Simulation summary

PET-OMat-S (machine-learned potential) gives Ag1 Mn3 Ti8 (P4/mmm, No. 123) (remark: without LO-TO splitting) a highest phonon wavenumber at q = 0 (without LO–TO splitting) of 313 1/cm. SevenNet-l3i5 (machine-learned potential) gives F3 I1 Pd1 Tl2 (Amm2, No. 38) (remark: without LO-TO splitting) a highest phonon wavenumber at q = 0 (without LO–TO splitting) of 414 1/cm. SevenNet-0 (machine-learned potential) gives Cu1 O2 Rb5 Te1 (P4/mmm, No. 123) (remark: without LO-TO splitting) a highest phonon wavenumber at q = 0 (without LO–TO splitting) of 647 1/cm. PBEsol gives CaLaGeSn (Amm2) (remark: without LO-TO splitting) a highest phonon wavenumber at q = 0 (without LO–TO splitting) of 188 1/cm. MACE-MPA-0 (machine-learned potential) gives Pd3AgSn2Sb6 (R-3) (remark: without LO-TO splitting) a highest phonon wavenumber at q = 0 (without LO–TO splitting) of 173 1/cm. PBEsol gives C1 Ge1 (P3m1, No. 156) (under 10 GPa pressure) (remark: without LO-TO splitting) a highest phonon wavenumber at q = 0 (without LO–TO splitting) of 829 1/cm. PET-OMAD-S (machine-learned potential) predicts that ordered In₀.₄Ga₀.₂Al₀.₄Sb (I4̄m2, No. 119) (remark: without LO-TO splitting) has a highest phonon wavenumber at q = 0 (without LO–TO splitting) of 315 1/cm. EAM (force field) predicts that Ti4PtAl5 (P4/mmm) (remark: doubtful: it relaxed to a cell whose proportions differ from the given one's by over 8%; without LO-TO splitting) has a highest phonon wavenumber at q = 0 (without LO–TO splitting) of 289 1/cm. SevenNet-0 (machine-learned potential) gives Ga1 Hg1 Rh2 (P4₂/mmc, No. 131) (remark: without LO-TO splitting) a highest phonon wavenumber at q = 0 (without LO–TO splitting) of 209 1/cm. r2SCAN gives Ni1 Pd3 (Cmmm, No. 65) (remark: without LO-TO splitting) a highest phonon wavenumber at q = 0 (without LO–TO splitting) of 253 1/cm. PET-OMat-S (machine-learned potential) predicts that Cr2 Fe1 Ga1 (F4̄3m, No. 216) (remark: without LO-TO splitting) has a highest phonon wavenumber at q = 0 (without LO–TO splitting) of 278 1/cm. PBEsol gives Cr1 Fe2 Pt1 (I4̄m2, No. 119) (remark: doubtful; without LO-TO splitting) a highest phonon wavenumber at q = 0 (without LO–TO splitting) of 264 1/cm.